{"compound": "Mo1 O4 Ta1", "space_group": "Cmmm", "system": "(1 0 0) facet, 3.5 Å thick film", "method": "HSE", "calculated E_g [eV]": 0.00}